DFT results

BaHgO2 [P-6m2]
functional: DFT (r2SCAN)
ρ$_{calc}$: 6.56 g/cm3
formation energy with respect to competing phases: 25 meV/atom
crystal binding energy relative to isolated atoms: 3.80 eV/atom